Simulation summary

formula; system; functional; remark; result
amorphous HfO2 film surface with an areal OH density of 6.7/nm²; "reaction O-H* + HfCp(NMe2)3 → O-Hf(C5H5)(NMe2)2* + HNMe2 (HfCp(NMe2)3 = (cyclopentadienyl)tris(dimethylamido)hafnium) at a full inhibitor layer of bis(dimethylamino)dimethylsilane (bound by SiMe2(NMe2)2 + H* → SiC4H12N* + C2H7N; 1.7 per nm²), simulation cell cross-section 1.19 nm²"; r²SCAN+rVV10; one patch of a glass that a learned potential made; "H–N distance between the reacting atoms in the transition state 1.45 Å; Hf–O distance between the reacting atoms in the transition state 2.56 Å; TS O–H distance (reacting, shortest of 3) 0.97 Å; longest of the 3 reacting O–H distances at the transition state 2.07 Å; Hf–N distance between the reacting atoms in the transition state 2.28 Å"
bare W(110); "reaction [C7H7N]H* + Hf(NMe2)4 → [C7H7N]Hf(NMe2)3* + HNMe2 (Hf(NMe2)4 = tetrakis(dimethylamido)hafnium) at a full inhibitor layer of p-toluidine (bound by toluidine → C7H8N* + ½ H2; 2.0 per nm²), 1.48 nm² cell"; r²SCAN+rVV10; -; "d_short(H-N) of the reacting pairs at the TS 1.18 Å; longer reacting H–N bond distance at the saddle point 1.48 Å; d_short(Hf-N) of the reacting pairs at the TS 2.19 Å; longer reacting Hf–N bond distance at the saddle point 3.51 Å"
bare TiN(100); "reaction RuCp2 → C10H9Ru* + H* (by C-H scission, with the H going to the surface's N; RuCp2 = bis(cyclopentadienyl)ruthenium) at a full inhibitor layer of butanal (bound by butanal → C4H7O* + ½ H2; 5.6 per nm²), 1.78 nm² cell"; r²SCAN+rVV10; "a spectator ligand has slipped on or left its metal; an unconfirmed saddle; the inhibitors move aside, over an unknown barrier"; "H–N distance between the reacting atoms in the transition state 1.18 Å; C–H distance between the reacting atoms in the transition state 1.53 Å; C–Ti distance between the reacting atoms in the transition state 2.39 Å"
amorphous Si3N4 with 4.3 NH2 and 4.3 NH per nm²; "reaction N-H* + Hf(NMe2)4 → N-Hf(NMe2)3* + HNMe2 (Hf(NMe2)4 = tetrakis(dimethylamido)hafnium) at a full inhibitor layer of butanoic acid (bound by nPrCOOH + NH2* → C4H7O2* + NH3; 4.3 per nm²), less one molecule per cell,, 1.16 nm² cell"; r²SCAN+rVV10; "an unconfirmed saddle; one patch of a glass that a learned potential made; the slab has a lower form"; "TS H–N distance (reacting, shortest of 4) 1.02 Å; longest of the 4 reacting H–N distances at the transition state 4.57 Å; d_short(Hf-N) of the reacting pairs at the TS 2.26 Å; longer reacting Hf–N bond distance at the saddle point 2.57 Å"